Simulation summary

GFN1-xTB (tight binding) run on Sn₂Si₇C in P1, (001) plane strained biaxially by -2.4% finished: V/N = 20.0 Å3/atom
rSCAN run on ordered Ga₀.₅Al₀.₅P in P4̄m2, uniaxial strain ε = +1.5% along [100] finished: total energy per atom referenced to zero strain = 2.594 meV per atom, σ (uniaxial, tension positive) = 2.147 GPa
HSE06 hybrid DFT run on Ga2Al2SbAs3 in R3m finished: calculated minimum direct band gap = 0.491 eV
GW (G0W0@PBE) run on BiSbCl₃I₃ in P3 finished: calculated minimum direct band gap = 3.164 eV
DFT-LDA run on ordered Ge₀.₅Si₀.₅O₂ in P2₁, +3% (001) biaxial strain, out-of-plane dimension fixed finished: average nearest-neighbor distance ⟨d_NN⟩ = 1.657 angstrom, shortest O–neighbor distance in the first coordination shell = 1.611 angstrom, d_max from O to its first coordination shell = 1.744 angstrom
GGA-PBE run on Cr3MnSi4 in R3, +1.6% biaxial strain in the (0001) plane finished: density of states N(E) averaged over approximately E_F ± 0.2 eV = 0.824 states/eV per atom, spin polarization near the Fermi level = 9.19 %, largest single-site spin moment (m_max) = 1.169 Bohr magnetons
GGA-PBEsol run on Bi₂ScAlO₆ in P4/mmm finished: m_e* = 0.16 mₑ
B3LYP run on CdZnO2 in Pmc21, +0.75% biaxial strain in the (010) plane finished: calculated minimum direct band gap = 1.953 eV